DFT results

* baddeleyite (ZrO2), interstitial Cr atom (Cr_i), atoms exchanged with reservoirs of the pure elements: r2SCAN with HSE06 band edges (remark: a lower state may be missing; not checked against measurements) formation energy with the Fermi level at midgap 0.63 eV, favoured charge state with the Fermi energy at the middle of the band gap 2 e
* YAG (Y3Al5O12) [Ia-3d], Zr on Y's site, with the pure elements as reservoirs: r2SCAN with HSE06 band edges (remark: not checked against measurements) formation energy with the Fermi level at midgap 0.34 eV, favoured charge state with the Fermi energy at the middle of the band gap 1 e
* GaAs, Re incorporated on the Ga sublattice (Re_Ga), atoms exchanged with reservoirs of the pure elements: HSE06 (remark: a hybrid suits this metal reservoir poorly; not checked against measurements) formation energy with the Fermi level at midgap 3.19 eV, favoured charge state with the Fermi energy at the middle of the band gap 0.00 e, defect formation energy at the valence band maximum (q = +1) 2.94 eV, defect formation energy at the valence band maximum (q = 0) 3.19 eV
* rutile TiO2, interstitial Ta atom (Ta_i), atoms exchanged with reservoirs of the pure elements: r2SCAN with HSE06 band edges (remark: a lower state may be missing; an unsure finite-size correction; the guest may have taken a host atom's site; not checked against measurements) formation energy with the Fermi level at midgap -6.74 eV, favoured charge state with the Fermi energy at the middle of the band gap 5 e
* 3R-MoS2, Ge incorporated on the Mo sublattice (Ge_Mo), atoms exchanged with reservoirs of the pure elements: rev-vdW-DF2 with HSE06 band edges (remark: not checked against measurements) formation energy with the Fermi level at midgap 4.80 eV, favoured charge state with the Fermi energy at the middle of the band gap -1 e
* zinc-blende ZnSe [F-43m], interstitial O, with the pure elements as reservoirs: rev-vdW-DF2 with HSE06 band edges (remark: a lower state may be missing; not checked against measurements) formation energy with the Fermi level at midgap 0.12 eV, favoured charge state with the Fermi energy at the middle of the band gap 0.00 e
* c-BP, Ga incorporated on the B sublattice (Ga_B), atoms exchanged with reservoirs of the pure elements: rev-vdW-DF2 with HSE06 band edges (remark: not checked against measurements) formation energy with the Fermi level at midgap 2.12 eV, favoured charge state with the Fermi energy at the middle of the band gap 0.00 e
* InAl7N8 [Cm], Cl incorporated on the N sublattice (Cl_N), ordered alloy, Wyckoff position 2a, coordinated by 4 Al at an average distance of 1.94 Å, chemical potentials referenced to the elemental phases: r2SCAN with HSE06 band edges (remark: a lower state may be missing; not converged with the cell's size; not checked against measurements) formation energy with the Fermi level at midgap 1.66 eV, favoured charge state with the Fermi energy at the middle of the band gap 2 e